Task: estimate the PBEsol result for the (101) surface of BaYCo4P4 in P4/mmm (7.0 Å film).
Answer: mean density of states in a window of roughly ±0.2 eV centred on E_F 0.607 states/eV per atom